First-principles data

SiMe2Cl2 adsorbed on bare NiSi(010), in the setting Pnma, whose b is the shortest axis, 0.89 intact molecules per nm² by rev-vdW-DF2 (remark: may include a relaxation of the slab itself; the thin slab distorts; the surface is metastable, as it has a lower form; at best metastable, as a reacted form is lower in r2SCAN+rVV10) → shortest Cl-Ni bond length between adsorbate and surface 2.55 Å
HCl on Ni-terminated delta-Ni2Si(100) (axes b < a < c) by rev-vdW-DF2 (remark: some starts fell apart, so it may be short-lived) → minimum adsorbate–surface Cl–Ni distance 2.33 Å, Cl–H bond length in the adsorbate 1.30 Å